Calculated properties

crystal & system & functional & remark & result \\
\hline
TiN(100) surface without adsorbates & reaction SiH2Cl2 → SiH2Cl* + Cl* (dissociative adsorption), slab model with a 1.16 nm² lateral cell & r²SCAN+rVV10 & not checked against measurements; its electronic state is in doubt & reaction energy from separated reactants to product -1.66 eV; reaction energy relative to the separated reactants, product at the best site found -1.94 eV \\
SiClF(ads) → SiCl(ads) + F(ads) on clean Si-terminated ZrSi$_2$(021), axes c < a < b & - & RPBE//rev-vdW-DF2 & not checked against measurements & reaction energy with each species adsorbed separately -0.28 eV \\
Ta(110) with a terrace F coverage of 7.3 nm⁻² & etch step *TaF3 + *F → TaF4(g) (the Ta is an adatom, and takes F from the terrace), periodic surface cell, 1.23 nm² in area & r²SCAN+rVV10 & not checked against measurements & energy of reaction to the adsorbed products, desorption energy not included -0.13 eV; reaction energy to the most stable adsorbed product state found -0.99 eV \\
H/Ge(111) at a coverage of one H on every top-layer Ge atom & etch step (*Ge)3GeH + Br2(g) → (*Ge)2GeHBr + *GeBr (Br2 breaking the Ge-Ge back bond), simulation box with 1.25 nm² in-plane area & HSE06-D3(BJ)//r²SCAN+rVV10 & not checked against measurements; a ligand bridges two atoms, which the equation doesn't show; other bonds change too & product energy relative to the separated reactants -0.10 eV \\
bare β-Ga2O3(010) & ligand transfer O* + Hacac → O-H* + acac*, which hands acac to a top Ga atom (originally bonded to 3 O), 1.37 nm² cell & rev-vdW-DF2//r²SCAN+rVV10 & not checked against measurements; the surface is metastable, as it has a lower form & E$_{product}$ − E$_{reactants}$, with the surface in its lowest-energy form found -3.28 eV \\
amorphous Y2Si2O7 & reaction Y-O + NH3 → Y-NH2 + H-O of one molecule with one Y-O bond, at one 2.37 Å bond picked as typical, with the attacked Y bonded to 7 O, and the leaving O to 1 Si and 2 Y at angles of 87° and 129° to the bond & r²SCAN on r²SCAN+rVV10 geometries & the same calculation in r2SCAN+rVV10 missed its lab check on reaction energies; a learned potential made the glass; other bonds change too; the search is unsure in glasses with a metal; the attacked bond doesn't fully break & ΔE$_{rxn}$ (vs. free molecule + empty glass, negative = favourable) 2.17 eV \\
α-cristobalite SiO$_2$(101) surface with 4.9 single silanol groups/nm² & reaction Mg-O-H* + Sn(NMe2)4 → Mg-O-Sn(NMe2)3* + HNMe2 (next cycle's ligand exchange; following O-H* + MgCp2 → O-Mg(C5H5)* + CpH and then O-Mg(C5H5)* + H2O → O-Mg(OH)* + CpH; the grafted Mg is bonded to two O and one OH of the surface), simulation box cross-sectional area: 1.63 nm2 & RPBE//r²SCAN+rVV10 & not checked against measurements; the reference surface relaxed to a lower form; the starting fragment isn't quite the equation's & energy of the separated products relative to the separated reactants -0.38 eV; reaction energy from isolated reactants to adsorbed products (before desorption) -0.39 eV; energy of desorption of the volatile reaction product 0.01 eV \\
Ta(CH$_3$O)$_4$N* dissociation into Ta(CH$_3$O)$_4$* and N* on the N-terminated ε-TaN(10$\bar{1}$1) surface & - & optB88-vdW//rev-vdW-DF2 & this method puts whole depositions too far uphill & reaction energy with each species adsorbed separately -0.19 eV \\
amorphous MgSiO3 & reaction Mg-O + NH3 → Mg-NH2 + H-O of one molecule with one Mg-O bond, at one 1.91 Å bond picked for a low transition state, with the attacked Mg bonded to 5 O, and the leaving O to 1 Si and 2 Mg at angles of 88° and 170° to the bond & r²SCAN on r²SCAN+rVV10 geometries & the same calculation in r2SCAN+rVV10 missed its lab check on reaction energies; a learned potential made the glass; other bonds change too; the search is unsure in glasses with a metal; the attacked bond doesn't fully break & ΔE$_{rxn}$ (vs. free molecule + empty glass, negative = favourable) -0.02 eV \\
reaction H2* → 2 H* on Si-terminated CoSi2(111) precovered with 10.8 H per nm² & slab area 1.12 × 10⁻¹⁴ cm² per cell & RPBE//rev-vdW-DF2 & not checked against measurements & reaction energy with each species adsorbed separately -0.38 eV \\
elementary step SiH$_2$Cl$_2$(ads) → SiH$_2$Cl(ads) + Cl(ads) on PF$_3$-precovered (2.9 nm⁻²) δ-Ni$_2$Si(100) with Ni termination, indexed in the b < a < c setting & slab area 1.05 × 10⁻¹⁴ cm² per cell & RPBE//rev-vdW-DF2 & not checked against measurements; the layer rearranges into a higher form than its reference, and a lower one may exist; it may split as it lands & reaction energy with each species adsorbed separately -0.39 eV \\
hydrogenated amorphous silicon carbide (SiC:H) with 42% H (modelled as Si40C44H60) & reaction Si-C + HCl → Si-Cl + H-C of one molecule with one Si-C bond, at one 1.88 Å bond picked as typical, with the attacked Si bonded to 4 C, and the leaving C to 2 H and 2 Si at angles of 107°, 108° and 111° to the bond & r²SCAN+rVV10 & this method missed its lab check on reaction energies; the glass is a bond-switching model & ΔE$_{rxn}$ (vs. free molecule + empty glass, negative = favourable) 1.07 eV \\
reaction Ni(EtCp)2* + H* → Ni(EtCp)* + EtCpH* on Ni(111) & EtCpH: 1-ethylcyclopentadiene & rev-vdW-DF2 & this method puts whole depositions too far uphill & reaction energy with each species adsorbed separately -1.13 eV \\
reaction Al(CH3)3* → Al(CH3)2* + CH3* on Al/Ni-terminated NiAl(110) precovered with 3.0 Me-amd per nm² & 1.64 nm² cell, Me-amd: N,N'-dimethylacetamidinate & RPBE//rev-vdW-DF2 & this method puts whole depositions too far uphill & reaction energy with each species adsorbed separately 2.07 eV \\
glassy GeS$_2$ & reaction Ge-S + NH3 → Ge-NH2 + H-S of one molecule with one Ge-S bond, avg. over 3 typical bond sites & PBE0-D3(BJ) on r²SCAN+rVV10 geometries & the same calculation in r2SCAN+rVV10 missed its lab check on reaction energies; a learned potential made the glass & ΔE$_{rxn}$ (vs. free molecule + empty glass, negative = favourable) 0.60 eV \\
CH$_3$CH$_2$CH$_2$* → CH$_3$CH$_2$CH* + H* over the clean Al-terminated D023-ZrAl$_3$(110) surface & - & optB88-vdW//rev-vdW-DF2 & not checked against measurements & reaction energy with each species adsorbed separately -0.14 eV \\